PaZrAs2 in P4/nmm / r2SCAN / magnetic moment 0.00 μB/atom
WTlSe$_2$Cl in Pca2$_1$, orthorhombic / r2SCAN / magnetic moment 0.00 μB/atom
CsPb in Pm-3m / PBE / magnetic moment 1.50 μB/atom
cadmium manganese selenide (CdMnSe$_2$) in P3m1, trigonal / r2SCAN / magnetic moment 0.00 μB/atom
europium chromium oxide (Eu$_2$CrO$_4$) in I4/mmm, tetragonal / r2SCAN+rVV10 / magnetic moment 0.00 μB/atom
VOF$_2$·H$_2$O in Imm2, orthorhombic / r2SCAN+rVV10 / magnetic moment 0.00 μB/atom
intermetallic ScGa in I4$_1$/amd, tetragonal / PBE / magnetic moment 0.00 μB/atom
ordered Ba$_{0.5}$Sr$_{0.5}$MoO$_4$ in C2/c, monoclinic / HSE06 / magnetic moment 0.00 μB/atom
Co$_2$IO$_6$ in R3, rhombohedral / r2SCAN / magnetic moment 0.00 μB/atom
cesium sodium cadmium oxide (CsNaCdO$_2$) in C2/c, monoclinic / r2SCAN / magnetic moment 0.00 μB/atom
lanthanum tin telluride (La$_2$SnTe$_3$) in P$\bar{4}$m2, tetragonal / HSEsol / magnetic moment 0.00 μB/atom
CuTaTe3 in No. 62 / r2SCAN+D4 / magnetic moment 0.00 μB/atom
zinc(II) hydroxide (Zn(OH)$_2$) in Pmn2$_1$, orthorhombic / r2SCAN / magnetic moment 0.00 μB/atom
silver cobalt chromium sulfide (AgCo$_3$CrS$_5$) in R3m, rhombohedral / r2SCAN / magnetic moment 0.00 μB/atom
iron aluminum oxide (Fe$_3$AlO$_6$) in P$\bar{3}$1c, trigonal / r2SCAN+U / magnetic moment 0.50 μB/atom
β-sulfuric anhydride / r2SCAN / magnetic moment 0.00 μB/atom
lithium beryllium iron oxide (LiBe$_2$FeO$_4$) in I2$_1$2$_1$2$_1$, orthorhombic / r2SCAN+U / magnetic moment 0.00 μB/atom
BaAg$_2$SiS$_4$ in I$\bar{4}$2m, tetragonal / r2SCAN+rVV10 / magnetic moment 0.00 μB/atom
lithium molybdenum bromide (Li$_3$MoBr$_6$) in R3m, rhombohedral / r2SCAN+D4 / magnetic moment 0.00 μB/atom
Li2CdGeSe4 in I-4 / HSEsol / magnetic moment 0.00 μB/atom
barium technetium oxide (Ba$_2$TcO$_4$) in C2/m, monoclinic / HSE06 / magnetic moment 0.00 μB/atom
sodium cadmium arsenide (NaCdAs) in P6$_3$/mmc, hexagonal / r2SCAN+rVV10 / magnetic moment 0.00 μB/atom
intermetallic MgIrPdAl in F$\bar{4}$3m, cubic / PBE / magnetic moment 0.00 μB/atom
lithium niobium vanadium fluoride (LiNbVF$_6$) in P4$_2$nm, tetragonal / r2SCAN+rVV10 / magnetic moment 0.00 μB/atom